We ran r2SCAN+SOC on fibrous red P (P-1) and found that its intrinsic carrier concentration at 900 K is 4.5e+15 cm⁻³.

We ran r2SCAN on PtSe (P42/m) and found that its highest polar LO phonon frequency is 261 cm-1.

When Ag2P2O7 (C2/m) is calculated with HSE06, the high-frequency dielectric constant is 4.56, the refraction index is 2.14, the birefringence is 0.800, the below-bandgap Fresnel reflectance is 0.131 and the electronic contribution to the polarizability is 18.0 Å³ per formula unit.

We ran HSE06+SOC on p-type carriers in Ba2GaSnP (P21/m) and found that its thermoelectric power (TEP) at 600 K with doping of 1e+18 per cubic centimetre is 114 μV/K, its thermoelectric power (TEP) at 600 K with doping of 1e+19 per cubic centimetre is 220 μV/K, its thermoelectric power (TEP) at 600 K with doping of 1e+20 per cubic centimetre is 122 μV/K and its thermoelectric power (TEP) at 600 K with doping of 1e+21 per cubic centimetre is 36 μV/K.

We ran r2SCAN+rVV10 on In3AsP2 (Cc) (at 300 K) and found that its ω at 50% κ_ph accumulation (100 nm grains) is 54 cm-1 and its ω at 90% κ_ph accumulation (100 nm grains) is 118 cm-1.

We ran r2SCAN on Na2MgSiO4 (Pc) and found that its frequency of the strongest IR mode is 903 cm-1, its maximum IR mode intensity is 684 km/mol, its total intensity of the IR-active modes is 3688 km/mol and its highest polar LO phonon frequency is 996 cm-1.

When Ba3CoTa2O9 (P-3m1) is calculated with r2SCAN+U, the ΔE_f is -3.2 eV/atom.

When free carriers (electrons) in NdCuW2O8 (P-1) is calculated with HSE06, the thermoelectric power (TEP) at 900 K with doping of 1e+18 per cubic centimetre is -728 μV/K, the thermoelectric power (TEP) at 900 K with doping of 1e+19 per cubic centimetre is -530 μV/K, the thermoelectric power (TEP) at 900 K with doping of 1e+20 per cubic centimetre is -332 μV/K and the thermoelectric power (TEP) at 900 K with doping of 1e+21 per cubic centimetre is -145 μV/K.